According to HSE06 + SOC, Rh2LiSi2 (P4/mbm, #127) has a thermopower S (undoped, T = 300 K) of 1 uV/K, a thermopower S (undoped, T = 600 K) of 2 uV/K and a thermopower S (undoped, T = 900 K) of 3 uV/K. At the r2SCAN + SOC level, RuBiTe (P21/c, #14) (remark: The undoped crystal's own electrons and holes change the coefficient by 10 μV/K or more up to 10¹⁹ per cm³ at 600 K and up to 10²⁰ at 900 K, and the second set's often at heavier doping and lower temperature too. Those values, of which some even have their sign reversed, hang on the gap, and on giving electrons and holes the same relaxation time. r2SCAN usually makes a gap too narrow. HSE06 gives these bands a gap of 0.76 eV) shows an undoped Seebeck coefficient along the third-best conducting direction at room temperature of 290 uV/K, an undoped Seebeck coefficient along the third-best conducting direction at 600 K of 147 uV/K and an undoped Seebeck coefficient along the third-best conducting direction at 900 K of 57 uV/K. According to HSE06 + SOC, In2S (P31m, #157) has an intrinsic Seebeck coefficient along the a axis at room temperature of 72 uV/K, an intrinsic Seebeck coefficient along the a axis at 600 K of 85 uV/K, an intrinsic Seebeck coefficient along the a axis at 900 K of 77 uV/K, a Seebeck coefficient along c at zero doping and T = 300 K of 26 uV/K, a Seebeck coefficient along c at zero doping and T = 600 K of 13 uV/K and a Seebeck coefficient along c at zero doping and T = 900 K of -3 uV/K. At the r2SCAN + SOC level, BiCuMo2O8 (P1) (remark: The undoped crystal's own electrons and holes change the coefficient by 10 μV/K or more up to 10¹⁸ per cm³ at 600 K and up to 10²⁰ at 900 K, and the second set's often at heavier doping and lower temperature too. Those values, of which some even have their sign reversed, hang on the gap, and on giving electrons and holes the same relaxation time. r2SCAN usually makes a gap too narrow. HSE06 gives these bands a gap of 1.65 eV; The holes are so heavy that they may hop rather than move in bands, which the calculation assumes) shows an undoped Seebeck coefficient along the best-conducting direction at 600 K of -466 uV/K, an undoped Seebeck coefficient along the best-conducting direction at 900 K of -357 uV/K, a thermoelectric power of the undoped crystal along its second-best conducting axis at 600 K of -637 uV/K, a thermoelectric power of the undoped crystal along its second-best conducting axis at 900 K of -448 uV/K, an undoped Seebeck coefficient along the third-best conducting direction at 600 K of -274 uV/K and an undoped Seebeck coefficient along the third-best conducting direction at 900 K of -179 uV/K. According to HSE06 + SOC, Ca6Si2O (Fm-3m, #225) has a thermopower S (undoped, T = 600 K) of -463 uV/K and a thermopower S (undoped, T = 900 K) of -325 uV/K. At the r2SCAN + SOC level, TmH3 (P-3c1) (remark: The undoped crystal's own electrons and holes change the coefficient by 10 μV/K or more up to 10¹⁹ per cm³ at 300 K, up to 10²⁰ at 600 K and up to 10²⁰ at 900 K, and the second set's often at heavier doping and lower temperature too. Those values hang on the gap, and on giving electrons and holes the same relaxation time. r2SCAN can close a real gap. In the DFT code and without spin-orbit coupling, HSE06 gives these bands a gap of 0.12 eV) shows a thermopower S (undoped, T = 300 K) of 4 uV/K, a thermopower S (undoped, T = 600 K) of 7 uV/K and a thermopower S (undoped, T = 900 K) of 9 uV/K. At the r2SCAN + SOC level, BiAgCa (P63mc, #186) (remark: The undoped crystal's own electrons and holes change the coefficient by 10 μV/K or more up to 10²⁰ per cm³ at 300 K, up to 10²⁰ at 600 K and up to 10²⁰ at 900 K, and the second set's often at heavier doping and lower temperature too. Those values, of which some even have their sign reversed, hang on the overlap, and on giving electrons and holes the same relaxation time. r2SCAN can close a real gap. HSE06 gives these bands no gap) shows an intrinsic Seebeck coefficient along the a axis at room temperature of -54 uV/K, an intrinsic Seebeck coefficient along the a axis at 600 K of -77 uV/K, an intrinsic Seebeck coefficient along the a axis at 900 K of -89 uV/K, a Seebeck coefficient along c at zero doping and T = 300 K of -11 uV/K, a Seebeck coefficient along c at zero doping and T = 600 K of -7 uV/K and a Seebeck coefficient along c at zero doping and T = 900 K of -7 uV/K. At the r2SCAN + SOC level, Sm4O4Se3 (Amm2, #38) shows an intrinsic Seebeck coefficient along the a axis at 900 K of -457 uV/K, an intrinsic b-axis thermopower at 900 K of 686 uV/K and a Seebeck coefficient along c at zero doping and T = 900 K of 422 uV/K.